DFT results

Crystal & System & Functional & Remark & Result \\
\hline
α-quartz SiO2(0001) with 9.7 geminal silanols per nm² & etch step (*O)2SiF(OH) + HF(g) + NH3(g) → (*O)SiF2(OH) + *OH + NH3(g) (HF breaking the Si-O back bond, with NH3 as the proton's relay), 1.44 nm² cell & ωB97M-V//r²SCAN+rVV10 & r2SCAN+rVV10 missed its lab check on barriers & activation barrier (from the start of the path) 1.15 eV; transition-state energy (relative to the separated reactants) -0.04 eV; reverse barrier (from an intermediate) 0.64 eV; overall barrier (largest rise from any state to a later one, desorption included) 1.15 eV \\
Ge(100)-(2×1) surface with every surface dimer terminated by one Br per atom & etch step (*Ge)GeBr3 + F(g) → *Ge• + GeBr3F(g) (F• breaking the last Ge-Ge back bond; once the site has reacted with 2 Br2), 1.28 nm² cell & HSE06-D3(BJ)//r²SCAN+rVV10 with a ωB97M-V cluster correction & r2SCAN+rVV10 missed its lab check on barriers; includes the strain of a crowded layer; semilocal DFT tends to lower or remove radicals' barriers & activation barrier (from the adsorbed state) 0.08 eV; transition-state energy (relative to the separated reactants) -0.57 eV \\